Ba2SnO2Se2 (P2_1/m) | r2SCAN meta-GGA | mean distance from the Se site to its first shell of neighbours 2.469 Å
intermetallic CoPt2Ni5 (Cmmm) | PET-OMat-S (machine-learned potential) | lowest optical phonon at the zone centre (negative if imaginary) 82.35 cm⁻¹